First-principles data

La2CuInS5 (space group Pnma) | r2SCAN (remark: without LO-TO splitting) | highest optical phonon frequency at Γ: 331 cm-1
La3AsO3 (space group C2/m), for T = 600 K | r2SCAN | median group speed of heat-carrying modes in the direction of poorest heat conduction: 1.5 km/s | median relaxation time of heat-carrying phonons along the lowest-κ direction: 4.4 ps
Bi2MgO4 (space group C2/m), negative charge carriers (e⁻) | HSE06 with spin–orbit coupling | S at carrier concentration 1e+18 cm⁻³ and T = 300 K: -432 μV K⁻¹ | S at carrier concentration 1e+19 cm⁻³ and T = 300 K: -239 μV K⁻¹ | S at carrier concentration 1e+20 cm⁻³ and T = 300 K: -83 μV K⁻¹
KLiO (space group Cmce) | r2SCAN | mean K on-site force constant: 45 N/m | mean Li on-site force constant: 104 N/m | mean O on-site force constant: 109 N/m